formula	symmetry	method	remark	result
InAgGeTe2S2	C2	PBEsol	-	hole mass (harmonic mean over directions) 0.236 m_e; shear modulus (Hill average) 14.57 GPa; Young's modulus (Hill average) 37.54 GPa; highest zone-centre vibration of the computed cell 350.9 cm⁻¹; energy of mixing from AgInGeS4 and AgInGeTe4 in the I-4 structure 11.84 meV/atom; Poisson's ratio (Hill average) 0.288
Cu2CdTiS4	I-42m	N12	doubtful	hole mass (harmonic mean over directions) 1.144 m_e